Task: estimate the r2SCAN result for FeBe₂ in P6₃/mmc.
Answer: theoretical density 4.73 g cm⁻³, formation energy with respect to competing phases -87 meV per atom, atomisation energy per atom 4.32 eV per atom and density of states at the Fermi level 0.28 per eV per atom

Task: estimate the r2SCAN result for Mg₂ScAlO₅ in Cmcm.
Answer: theoretical density 3.92 g cm⁻³, formation energy with respect to competing phases 43 meV per atom and atomisation energy per atom 6.09 eV per atom

Q: What does r2SCAN give for Re₂₅Ga₄ in I4̄3m?
A: The theoretical density is 18.83 g cm⁻³, the formation energy with respect to competing phases is 73 meV per atom, the atomisation energy per atom is 6.86 eV per atom and the density of states at the Fermi level is 0.65 per eV per atom.

Q: What does r2SCAN+rVV10 give for ordered K₀.₅Na₁.₅Pb₂TeSe₂ in R3̄m?
A: The theoretical density is 5.94 g cm⁻³, the formation energy with respect to competing phases is 61 meV per atom and the atomisation energy per atom is 3.14 eV per atom.

Task: estimate the r2SCAN result for Hf₂As₄O₁₃ in P2₁.
Answer: theoretical density 4.77 g cm⁻³, formation energy with respect to competing phases 64 meV per atom and atomisation energy per atom 5.27 eV per atom

Q: What does r2SCAN+rVV10 give for Ta10Te5Se13 in Cm?
A: The theoretical density is 9.32 g cm⁻³, the formation energy with respect to competing phases is 23 meV per atom, the atomisation energy per atom is 5.44 eV per atom and the density of states at the Fermi level is 0.41 per eV per atom.

Q: What does r2SCAN give for Y2Ni17 in R-3m?
A: The theoretical density is 8.39 g cm⁻³, the formation energy with respect to competing phases is 15 meV per atom, the atomisation energy per atom is 4.75 eV per atom and the density of states at the Fermi level is 1.02 per eV per atom.
In the lab, Y2Ni17 (P63/mmc) shows a density of 8.126 g/cm³ (from lattice constants).

Q: What does r2SCAN give for ordered Mg₀.₂₅Cd₀.₅Zn₀.₂₅S in Pc?
A: The theoretical density is 3.98 g cm⁻³, the formation energy with respect to competing phases is 10 meV per atom and the atomisation energy per atom is 3.19 eV per atom.

Task: estimate the r2SCAN result for Mg3Zn2O5 in R-3m.
Answer: theoretical density 4.99 g cm⁻³, formation energy with respect to competing phases 40 meV per atom and atomisation energy per atom 4.62 eV per atom

Q: What does r2SCAN give for Cu2W4O13 in P-1?
A: The theoretical density is 6.39 g cm⁻³, the formation energy with respect to competing phases is 49 meV per atom and the atomisation energy per atom is 6.01 eV per atom.

Task: estimate the r2SCAN result for ScPt₃ in P6₃/mmc.
Answer: theoretical density 16.57 g cm⁻³, formation energy with respect to competing phases 19 meV per atom, atomisation energy per atom 6.37 eV per atom and density of states at the Fermi level 0.69 per eV per atom

Q: What does r2SCAN give for BaScZr₂N₄ in R3̄m?
A: The theoretical density is 6.37 g cm⁻³, the formation energy with respect to competing phases is 65 meV per atom, the atomisation energy per atom is 6.33 eV per atom and the density of states at the Fermi level is 0.18 per eV per atom.

Task: estimate the r2SCAN+rVV10 result for La3Bi5O8I4Br4 in Cmm2.
Answer: theoretical density 7.17 g cm⁻³, formation energy with respect to competing phases 14 meV per atom and atomisation energy per atom 4.44 eV per atom

Task: estimate the r2SCAN result for AgVMoTeO8 in P21/c.
Answer: theoretical density 4.90 g cm⁻³, formation energy with respect to competing phases 44 meV per atom and atomisation energy per atom 4.87 eV per atom

Q: What does r2SCAN give for Co₃NiBe₂Si₂ in Pn3̄m?
A: The theoretical density is 6.72 g cm⁻³, the formation energy with respect to competing phases is 11 meV per atom, the atomisation energy per atom is 4.96 eV per atom and the density of states at the Fermi level is 0.26 per eV per atom.

Q: What does r2SCAN+rVV10 give for Mg₁₅OsBr₆Cl₂₆ in R3̄m?
A: The theoretical density is 2.98 g cm⁻³, the formation energy with respect to competing phases is 32 meV per atom and the atomisation energy per atom is 3.63 eV per atom.

Q: What does PBEsol give for IrSi2 in Fm-3m?
A: The theoretical density is 9.03 g cm⁻³, the formation energy with respect to competing phases is 54 meV per atom and the density of states at the Fermi level is 0.35 per eV per atom.

Q: What does r2SCAN give for Ta₄FeRu₂ in I4/mmm?
A: The theoretical density is 14.66 g cm⁻³, the formation energy with respect to competing phases is 170 meV per atom, the atomisation energy per atom is 7.15 eV per atom and the density of states at the Fermi level is 0.78 per eV per atom.

Task: estimate the r2SCAN+rVV10 result for ordered Hg₀.₅Zn₀.₅GaAsSe in Pm.
Answer: theoretical density 6.20 g cm⁻³, formation energy with respect to competing phases 30 meV per atom and atomisation energy per atom 2.98 eV per atom

Task: estimate the r2SCAN result for CuBS₂ in Pmc2₁.
Answer: theoretical density 4.07 g cm⁻³ and atomisation energy per atom 4.40 eV per atom

Task: estimate the r2SCAN result for RhPdCu₂ZnAl₃ in R3m.
Answer: theoretical density 7.56 g cm⁻³, formation energy with respect to competing phases 50 meV per atom, atomisation energy per atom 4.28 eV per atom and density of states at the Fermi level 0.27 per eV per atom

Q: What does r2SCAN give for AuReN2 in R-3m?
A: The theoretical density is 14.39 g cm⁻³, the formation energy with respect to competing phases is 280 meV per atom, the atomisation energy per atom is 4.90 eV per atom and the density of states at the Fermi level is 0.51 per eV per atom.

Q: What does r2SCAN give for Ta3NbC3P2 in P2/m?
A: The theoretical density is 10.45 g cm⁻³, the formation energy with respect to competing phases is 151 meV per atom, the atomisation energy per atom is 7.26 eV per atom and the density of states at the Fermi level is 0.24 per eV per atom.

Task: estimate the r2SCAN result for UB₆O₁₂ in R3̄.
Answer: theoretical density 2.57 g cm⁻³, formation energy with respect to competing phases 100 meV per atom and atomisation energy per atom 6.64 eV per atom

Q: What does r2SCAN give for ZrBe2C2 in P-3m1?
A: The theoretical density is 4.70 g cm⁻³, the formation energy with respect to competing phases is 70 meV per atom, the atomisation energy per atom is 6.21 eV per atom and the density of states at the Fermi level is 0.06 per eV per atom.

Task: estimate the r2SCAN+rVV10 result for K₄MgI₆ in R3̄c.
Answer: theoretical density 3.58 g cm⁻³, formation energy with respect to competing phases 12 meV per atom and atomisation energy per atom 2.85 eV per atom

Q: What does r2SCAN give for LaCu₃Al₄O₁₂ in Im3̄?
A: The theoretical density is 5.65 g cm⁻³, the formation energy with respect to competing phases is 12 meV per atom and the atomisation energy per atom is 5.57 eV per atom.

Q: What does r2SCAN+rVV10 give for Cs2Pd9Pt4Rh2Te30 in Cm?
A: The theoretical density is 8.04 g cm⁻³, the formation energy with respect to competing phases is 27 meV per atom, the atomisation energy per atom is 3.69 eV per atom and the density of states at the Fermi level is 0.37 per eV per atom.

Task: estimate the vdW-DF-cx result for ordered W₀.₅Mo₀.₅Te₂ in Pmma.
Answer: theoretical density 8.84 g cm⁻³ and formation energy with respect to competing phases 10 meV per atom

Task: estimate the r2SCAN result for LiSn4S8 in F-43m.
Answer: theoretical density 4.14 g cm⁻³, formation energy with respect to competing phases 20 meV per atom, atomisation energy per atom 3.54 eV per atom and density of states at the Fermi level 0.22 per eV per atom

Q: What does r2SCAN+rVV10 give for LiTh₂I₃ in I4/mmm?
A: The theoretical density is 7.22 g cm⁻³, the formation energy with respect to competing phases is 210 meV per atom, the atomisation energy per atom is 3.98 eV per atom and the density of states at the Fermi level is 0.58 per eV per atom.

Task: estimate the r2SCAN result for SmNiSi2 in Cmcm.
Answer: theoretical density 6.59 g cm⁻³, formation energy with respect to competing phases -32 meV per atom and density of states at the Fermi level 0.38 per eV per atom